DFT results

* rhombohedral CaBiSeS (#160): HSE06 density of states within about 0.2 eV of the Fermi energy 0.458 states/eV per atom, mean Fermi velocity ⟨v_F⟩ 4.847 10⁵ m/s
* orthorhombic intermetallic Ba2AgAuIn (#44), uniaxial ε_[010] = +2.4%, ε_⊥ = 0: vdW-DF2 (remark: doubtful: it relaxed to a cell whose proportions differ from the given one's by over 8%) density of states within about 0.2 eV of the Fermi energy 0.782 states/eV per atom, elastic strain energy 2.342 meV/atom, applied uniaxial stress (σ > 0 for tension) 0.972 GPa
* tetragonal Sc6In2CN (#123): LDA density of states within about 0.2 eV of the Fermi energy 0.393 states/eV per atom
* tetragonal intermetallic HfCr2In (#123): SCAN (remark: not the ground state; doubtful) density of states within about 0.2 eV of the Fermi energy 0.524 states/eV per atom, mean Fermi velocity ⟨v_F⟩ 2.906 10⁵ m/s, DOS spin polarization near E_F -86.79 %
* monoclinic magnesium germanide (Mg2Ge3) (#12): LDA (remark: doubtful) density of states within about 0.2 eV of the Fermi energy 0.351 states/eV per atom
* orthorhombic intermetallic HfPb2 (#63): r²SCAN (remark: doubtful) density of states within about 0.2 eV of the Fermi energy 0.362 states/eV per atom
* hexagonal germanium(II) selenide (#194), (10-10) in-plane biaxial strain of -1.2%: r²SCAN density of states within about 0.2 eV of the Fermi energy 0.143 states/eV per atom, elastic strain energy 2.249 meV/atom, direction-averaged in-plane stress σ_ip (positive for tension) -1.354 GPa
* cubic intermetallic Hf3Pb (#221): PBEsol density of states within about 0.2 eV of the Fermi energy 0.994 states/eV per atom, mean Fermi velocity ⟨v_F⟩ 3.108 10⁵ m/s
* cubic intermetallic TiCuNiGa (#216): PBEsol density of states within about 0.2 eV of the Fermi energy 0.459 states/eV per atom, mean Fermi velocity ⟨v_F⟩ 3.212 10⁵ m/s, G_VRH 54.16 GPa, Young's modulus E in the Hill approximation 146.8 GPa, C11 194.2 GPa, C12 155.6 GPa
* Zn2LaAuTe4 (P2/m): r²SCAN density of states within about 0.2 eV of the Fermi energy 0.100 states/eV per atom
* V2RhPd (P4/mmm): HISS density of states within about 0.2 eV of the Fermi energy 0.606 states/eV per atom, mean Fermi velocity ⟨v_F⟩ 5.324 10⁵ m/s
* tetragonal intermetallic Co2Pd2Cu (#107): mBEEF density of states within about 0.2 eV of the Fermi energy 0.658 states/eV per atom, DOS spin polarization near E_F -50.80 %, maximum spin magnetic moment on a single atom 2.022 μ_B
* trigonal intermetallic Ti3MoAl2 (#164): r²SCAN (remark: doubtful: the average over energy may be far from the value at the Fermi level itself, and can even change the other way) density of states within about 0.2 eV of the Fermi energy 0.396 states/eV per atom
* monoclinic intermetallic RuCuAl4 (#12): MN15-L density of states within about 0.2 eV of the Fermi energy 0.195 states/eV per atom
* MnCo4MgAl2 (Pmmm): mBEEF density of states within about 0.2 eV of the Fermi energy 0.677 states/eV per atom, DOS spin polarization near E_F 3.95 %, maximum spin magnetic moment on a single atom 3.241 μ_B
* trigonal gallium bismuth sulfide (Ga2Bi2S5) (#164), at the lattice parameters of Ga2Bi2Se5: optB88-vdW (remark: doubtful) density of states within about 0.2 eV of the Fermi energy 0.175 states/eV per atom